{"compound": "MnP-type iridium monosilicide", "space_group": "Pnma", "method": "vdW-DF3-opt1", "remark": "doubtful: it includes the strain energy of another functional's geometry", "formation energy [eV/atom]": -0.66, "experiment": "formation enthalpy -0.69383 eV/atom"}
{"compound": "WRe4Al", "space_group": "F-43m", "method": "DFT (PBEsol)", "formation energy [eV/atom]": 0.32}
{"compound": "InAgSTe", "space_group": "R3m", "method": "MACE-MPA-0 (machine-learned potential)", "volume [Å³/atom]": 30.4}
{"compound": "Sc₄As₂BiSb", "space_group": "R-3m", "system": "(1,1) superlattice", "method": "PET-OMat-S (machine-learned potential)", "shear modulus (Hill average) [GPa]": 35.85, "Young's modulus (Hill average) [GPa]": 92.01, "elastic constant C11 [GPa]": 111.5, "elastic constant C12 [GPa]": 40.67, "elastic constant C13 [GPa]": 56.48, "elastic constant C33 [GPa]": 107.7}
{"compound": "TaV5", "space_group": "P-3m1", "method": "hybrid DFT (HSE06)", "computed band gap [eV]": 0.00}
{"compound": "PbTi₂", "space_group": "Cmcm", "method": "TM", "remark": "doubtful: it includes the strain energy of another functional's geometry", "formation energy [eV/atom]": -0.11}
{"compound": "Zn₂Cu₂Ge", "space_group": "P-3m1", "method": "HSE12s", "computed band gap [eV]": 0.00}
{"compound": "CoVSiGe", "space_group": "Pmm2", "system": "(1,1) superlattice", "method": "hybrid DFT (HSE06)", "formation energy [eV/atom]": -0.18}